Calculations on ordered RbCuS$_{0.5}$Te$_{0.5}$ in No. 38 (uniaxial [010] strain of +3%, laterally clamped) with DD-RSH-CAM yield a calculated smallest direct gap of 3.559 eV.

With HSE06+D3, we obtain for PtS$_8$Ti$_3$ in No. 166 (+4.5% (0001) biaxial strain, out-of-plane dimension fixed) a mean distance to the nearest neighbour of 2.422 Å, a shortest distance from S to its first shell of neighbours of 2.409 Å and a longest distance from S to its first shell of neighbours of 2.450 Å.

With r2SCAN, we obtain for H$_2$Ra$_2$S in No. 139 a formation energy of -1.17 eV per atom.

Calculations on Ba2BiTaO6 in R-3 (+3.6% shear strain between [1-100] and [0001]) with LDA yield an electron effective mass of 0.47 electron masses.

With optB86b-vdW, we obtain for Ti2Br5Cl in Amm2 (remark: doubtful: it includes the strain energy of another functional's geometry) a formation energy of -1.60 eV per atom.

Calculations on K2ZrTaS6 in Fm-3m with LDA yield a density of states within about 0.2 eV of the Fermi level of 0.378 states/eV per atom.

Calculations on HfSeS4 in P2/m with HSE06+D3 yield a calculated smallest direct gap of 1.798 eV, a shear modulus (Hill average) of 20.33 GPa, a Young's modulus (Hill average) of 49.85 GPa and a Poisson's ratio (Hill average) of 0.226.

With MS-PBEl, we obtain for FeRhTi$_4$ in No. 123 (uniaxially strained by -1% along [110]) a density of states within about 0.2 eV of the Fermi level of 0.777 states/eV per atom, an energy relative to the unstrained cell of 1.439 meV/atom and a uniaxial stress, positive in tension of -1.837 GPa.